First-principles data

| compound | space group | case | theory | substitutional energy [eV] |
|---|---|---|---|---|
| Pd7Au | Fm-3m | Zn substituting for Pd (next to 2 Au and 10 Pd), 1 in 28 | r2SCAN meta-GGA | -1.5 |
| MgAg2SnSe4 | I-4 | bismuth atom occupying a tin lattice site, 1 in 4 | DFT (PBEsol) | 1.1 |